Computed values

1. PbTi2O6 (C2/m): B3LYP calculated minimum vertical gap between the valence and conduction bands 2.76 eV, calculated band-gap energy (incl. SOC) 2.48 eV, mass density 5.99 g cm⁻³, signed distance to the hull of all other phases (positive above) 53 meV/atom
2. Pd1 S3 Si1(40-1) surface (C2/m, monoclinic): r2SCAN+rVV10 surface energy σ 0.17 J/m²
3. Hf1 N2 Sc1 (R-3m, rhombohedral): r²SCAN equilibrium crystal shape (ECS) elongation 1, flatness of the Wulff polyhedron 1, percentage area of the main crystallographic form in the equilibrium habit 100 %, area-averaged γ of the equilibrium crystal shape (ECS) 1.554 J/m², E_f of a 5 nm nanoparticle -1.945 eV atom⁻¹, sphericity (Wulff construction) 0.81
4. Ca2 Mg7 (R-3m, rhombohedral): r²SCAN net magnetization 0.00 Bohr magnetons per atom
5. Al2 S8 Zn5 (C2, monoclinic), element: S: r²SCAN mean screening shift of the S 2p3/2 core level 0.92 eV
6. Al4 Ba1 Pd1 (Pmma, orthorhombic): r²SCAN RMS Fermi velocity vF,rms 5.95 10⁵ m/s, plasma frequency along the a axis 2.92 eV, plasma frequency along the b axis 3.37 eV, intraband plasma frequency for c-axis polarisation 3.69 eV
7. stannite-type Cu2FeSnSe4: r²SCAN maximum local magnetic moment 3.29 Bohr magnetons, saturation magnetization 0.00 T, energy by which FM order is favored over the best competing order -21 meV per magnetic atom
8. La2Sn2O7 (P21/c): r²SCAN cell volume per atom 15.1 Å³/atom
9. Ba2 Nb1 S4 (I4/mmm, tetragonal): r²SCAN K0 65 GPa
10. Lu1 Nb1 Si1 (P4/nmm, tetragonal): r²SCAN K0 116 GPa
11. Li1 Pt2 Te3 (P-3m1, trigonal): r2SCAN+rVV10 calculated electronic band gap 0.22 eV
12. Ba3Nb4O12 (Im-3m): HSE06 (on a learned potential's structures, which DFT didn't relax again where its forces were small, with any size correction from that potential's own relaxations, and in HSE06's lattice) HSE06 migration barrier of interstitial Cu along the lowest-energy path 4.182 eV
13. Ag2 Cd1 S3 Se1 Si1(010) surface (Pmn2_1, orthorhombic), slab: large: the study of adsorption in HSE06 (starting from r2SCAN's structures) H adsorption energy (HSE06) 1.54 eV
14. In1 Ir1 O4(11-1) surface (P2_1/c, monoclinic): r²SCAN work function φ 5.96 eV
15. Ir1 Se1 Sn1 (P2_1/c, monoclinic): optB86b-vdW cell volume per atom 20.5 Å³/atom
16. Br6 Na2 Ti1 (R-3, rhombohedral): HSE06+D3 cell volume per atom 27.1 Å³/atom